Calculated properties

1. Al3Ga2Zr, thin (001)-oriented layer, thickness t ≈ 12 Å (ordered-cell indices), Zn substitution at the outermost Al sites: GGA-PBEsol calculated band gap 0.00 eV